Simulation summary

Crystal, Case, Method, Remark, Zero-point correction to the activation barrier (from the adsorbed state) [eV], Zero-point correction to the transition-state energy (relative to the separated reactants) [eV], Zero-point correction to the adsorption energy before reaction [eV], Zero-point correction to the reaction energy (from the separated reactants to the separated products) [eV]
Si(100)-2×1 surface with one OH and one H per dimer and all OH groups aligned on one side of the row, "reaction O-H* + AlMe2(OiPr) → O-AlMe(OiPr)* + CH4 (first ligand exchange), 1.18 nm² supercell", r2SCAN+rVV10, -, -0.10, -0.03, 0.07, 0.05
amorphous SiO2 with 4.1 F per nm², "ligand transfer F* + GaCl3 → Cl* + GaFCl2, which hands Cl to a top Si atom (originally bonded to 3 O and 1 F), 1.45 nm² cell", r2SCAN+rVV10, "one patch of a glass that a learned potential made; the surface is metastable, as it has a lower form", -0.01, 0.00, 0.01, -0.02